rev-vdW-DF2 predicts that RuO2 adsorbed on Ru(0001) precovered with 3.9 O per nm² (1.02 nm² cell) (remark: the layer rearranges into a higher form than its reference, and a lower one may exist) has a Bader net charge Q_ads of -0.83 e, a Δφ on adsorption of 0.25 eV and a harmonic ν_max of the adsorbate of 630 1/cm.
HSE gives Cr on Si's site in alpha-quartz SiO2 (space group P3221) (charge -1, spin 3/2, about C2 symmetry, nucleus: Si with 4 O at 1.57 to 1.63 Å, 3.2 Å from the atom with the most spin, mean of 2 alike) a N↑ − N↓ in the atom's Voronoi cell of 0.008 electrons, a s-orbital spin population in the atom's PAW sphere of 0.003 electrons, an integrated p spin density inside the atomic PAW sphere of 0.004 electrons and a d contribution to the site's PAW-sphere spin magnetisation of 0.002 electrons.
scalar-relativistic LDA predicts that an isolated system of one neutral neon atom and one neutral tellurium atom (lowest-lying state found, measured from the free-atom dissociation limit) (remark: not checked against measurements) has an E_int at R = 1.8 Å of 2.771 eV, an E_int at R = 2 Å of 1.551 eV, an E_int at R = 2.2 Å of 0.871 eV, an E_int at R = 2.4 Å of 0.374 eV, an E_int at R = 2.6 Å of 0.134 eV and an E_int at R = 2.8 Å of 0.026 eV.
RPBE//rev-vdW-DF2 gives the dissociation step *RhO(CH₂CHCH₂) → *RhO + *CH₂CHCH₂ on the (211) facet of Rh (remark: this method puts whole depositions too far uphill) a ΔE of reaction with adsorbates at infinite separation of -0.65 eV.